Within rev-vdW-DF2, the reaction Rh(MeCp)(chd)* → Rh(chd)* + (MeCp)* on Rh(111) precovered with 7.6 O per nm² (1.57 nm² cell, chd: 1,3-cyclohexadiene) (remark: the layer has a lower arrangement that the search missed; the search may have missed a lower arrangement of the layer) is found to have a Rh-C bond length in the transition state (breaking bond) of 3.04 Å, a magnitude of the imaginary vibrational wavenumber at the saddle point, slab kept rigid of 64 cm⁻¹, a net adsorbate charge at the transition state from Bader analysis of 1.02 e and a ΔZPE‡ (forward) of -0.06 eV.

Within DLPNO-CCSD(T)/CBS//B3LYP-D4 plus ωB97M-V/SMD solvation, the aqueous cleavage of the Si-Si bond of SiF3-SiH(SiH3)2 (a cluster model of silicon) by F⁻ (3 further explicit waters, etchant at 1 mol/L, associative path) (remark: this method missed its lab check; in ωB97M-V/SMD it lies below a neighboring minimum, so is no barrier from that side) is found to have a free energy of TS4 (2 hydrogen transfers) relative to the isolated reactants at 25 °C of 13.9 kJ mol⁻¹.

Within LAK on r2SCAN geometries, an H atom (of a hydroxyl; nearest O at 0.968 and 2.09 Å; its O has Zn at 2.03 Å (which has 5 O), Zn at 2.20 Å (4 O), In at 2.28 Å (5 O)) at interstitial H (charge +1; as a hydroxyl; nearest metals Zn at 2.5 Å, Zn at 2.6 Å, In at 2.8 Å, In at 2.8 Å and In at 3.2 Å) in a-InGaZnO (In:Ga:Zn = 2:1:2) (remark: such values missed their lab check, which had only other elements; a learned potential made the glass; includes a lasting rearrangement of the glass) is found to have a ²H QCC (C_Q) of 0.293 MHz and an EFG asymmetry parameter η of 0.01.

Within r2SCAN, Cu diffusion along the coincidence interface of Ru(0001) with N-terminated WC-type TaN(0001) (coincidence-site match of 16:13 surface cells, θ = 13.9°, TaN strain 2.2%, 2.2%) (remark: this method missed its lab check; an idealized interface; not relaxed in its magnetic state) is found to have a ΔE_seg (reference: most stable solute site in bulk Ru, negative = segregation favored) of -0.90 eV.

Within r2SCAN on HSE06 geometries, Si on the Y site in bixbyite Y₂O₃ (charge 0, spin 1/2, on the Y site with 6 O at a mean 2.28 Å, about C1 symmetry, nucleus: Si with 4 O at 1.66 to 1.69 Å, part of the defect, 3.77 Å from the atom with the most spin) (remark: this charge is never the stable one; the isotropic part lacks core polarization) is found to have a Fermi-contact hyperfine coupling a for silicon-29 of -25.2 MHz and an A_dip(²⁹Si) (A∥ = A_iso + 2A_dip) of -0.79 MHz.

The reaction Al(CO)2* + 3 F* → Al vacancy + AlF3(CO)2(g) at a top Al atom (originally bonded to 5 F) on amorphous AlF₃ (in-plane supercell area: 1.39 nm2) was studied in ωB97M-V//r2SCAN+rVV10 (remark: not checked against measurements; a state may be metastable; one site of one small amorphous model), where its energy to desorb the etch product equals 3.11 eV.

B on Ga's site next to a vacancy of As in zinc-blende GaAs (F-43m) (charge 0, spin 1/2, about Cs symmetry, nucleus: Ga with 4 As at 2.44 to 2.49 Å, 3.9 Å from the atom with the most spin, mean of 2 alike) was studied in DD-PBE0 on HSE06 geometries (remark: this charge is never the stable one; the isotropic part lacks core polarization), where its isotropic hf interaction constant a of ⁶⁹Ga equals 63.0 MHz and its ⁶⁹Ga anisotropic hyperfine parameter b (A∥ = a + 2b) equals 1.36 MHz.

the reaction SiHCl3* → SiHCl2* + Cl* on Si-terminated C54-TiSi2(111) precovered with 3.9 (Cp) per nm² (periodic surface cell of 1.82 square nanometres) was studied in r2SCAN+rVV10//rev-vdW-DF2 (remark: the same calculation in rev-vdW-DF2 missed its lab check on clean surfaces' barriers; the layer has a lower arrangement that the search missed), where its energy barrier for the surface reaction from the adsorbed initial state equals 1.95 eV and its transition-state energy relative to the gas-phase reactant equals 1.55 eV.

Within RPBE on r2SCAN geometries, Os on the Al site in PtAl₂ (Fm3̄m) (remark: not checked against measurements) is found to have a solution energy of Os relative to bulk Os and bulk Al of 2.59 eV.

Within r2SCAN with HSE06 band edges, interstitial N in rhombohedral BaTiO3 (R3m) (in the growth that favours it most, with chemical potentials relative to the elements of -1.03 eV for N) (remark: a lower state may be missing; an unsure finite-size correction; not checked against measurements) is found to have a defect formation energy at the valence band maximum (q = +5) of -0.54 eV.

Within ωB97M-V/SMD//B3LYP-D4, the intermediate in the aqueous cleavage of the Si-N bond of Si(OPO(OH)2)(OH)2-NHSiH3 (a cluster model of nitride in phosphoric acid) by F⁻ with NH4⁺ (3 further explicit waters, etchant at 1 mol/L, its parts already together, associative path; at this point: adduct) is found to have a Wiberg bond order (WBO) of the silicon–nitrogen bond to the leaving group of 0.42, an intrinsic atomic orbital (IAO) charge on the Si center of 1.90 e, an IAO partial charge of the leaving nitrogen atom of -0.95 e and a Wiberg bond order of the new Si–F bond of 0.52.

Within DD-RSH-CAM, Bi on the Cd site in CdTe (remark: a further charge may be stable) is found to have a q_max (stable charge states) of 1 e and a lowest stable defect charge state of 0.00 e.

Within ωB97M-V/SMD//B3LYP-D4 with no outer waters, the aqueous conversion of [Ce(HPO4)(H2PO4)(H2O)4] (distorted pentagonal bipyramidal, doublet, ligand bound by 3 phosphoryl O, protonated at phosphoryl O ×3) to [Ce(HPO4)(H2PO4)(H2O)7] (tricapped trigonal prismatic, doublet, ligand bound by 2 phosphoryl O, protonated at phosphoryl O ×3) (balanced by liquid water; ligand, in any protonation state: phosphate) (remark: not checked against measurements) is found to have a change in standard Gibbs free energy at 25 °C of 16.6 kJ mol⁻¹.

Within HSE06, one added water molecule, intact or split into two hydroxyls, in amorphous Ga-Zn oxide (Ga:Zn = 1:1) (at a site beside a void where it rests at charge 0 as two hydroxyls, with O bonded to Zn at 2.01 Å, Zn at 2.04 Å, Zn at 2.07 Å, and O bonded to Zn at 1.95 Å, Zn at 1.97 Å, Zn at 2.15 Å) (remark: a learned potential made the glass; not checked against measurements, and a related check on crystals missed; one site in one model; includes a lasting rearrangement of the glass) is found to have a ΔE(molecule → 2 OH) of -0.85 eV.

Within LAK on r2SCAN geometries, an O atom (bonded to 2 In and 2 Zn; 3.03 Å from the defect) at an O vacancy with one H 3.3 Å away (charge -1; as H on metal; the missing O was bonded to 3 In and 1 Zn; the metals nearest to the vacant site are In at 1.8 Å, In at 1.9 Å, In at 2.0 Å, In at 3.4 Å and In at 3.5 Å) in amorphous In-Zn oxide (In:Zn = 2:1) (remark: such values missed their lab check; a learned potential made the glass; metals trap two of the electrons, and in HSE06 such forms are almost never as stable as charge +1) is found to have a nuclear quadrupole coupling constant C_Q of ¹⁷O of 1.22 MHz.

Within r2SCAN molecular dynamics, the recoil ejection of SiF from the surface of Si(110), with one H on each top Si atom, then modified (H replaced by F: 7.2 per nm²) (kick along the outward normal to the group SiF as a whole, which has 3 Si-Si bonds to the surface and whose Si lies 1.33 Å below the highest atom, 1.25 nm² cell at 0 K, one trajectory after a recoil of 8.874 eV) is found to have a magnetization integrated over the atomic spheres of the SiF at 115.29 fs of 0.17 μ_B and a magnetization integrated over the atomic spheres of the SiF at 155.79 fs of 0.29 μ_B.